DFT results

According to GGA-PBEsol, migration of the Ag_Rh–V_Rh pair in fcc Rh (path: the lowest for long-range travel) has a migration energy of 2.03 eV. At the GGA-PBEsol level, Al_Ca-V_Ca pair in intermetallic Al₄Ca (I4/mmm) (remark: the same calculation in r2SCAN missed its lab check on diffusion in compounds; a lower path may exist) shows a basal-plane migration energy of 1.92 eV and a Q⊥c (formation plus migration), stoichiometric crystal at 300 °C of 2.93 eV.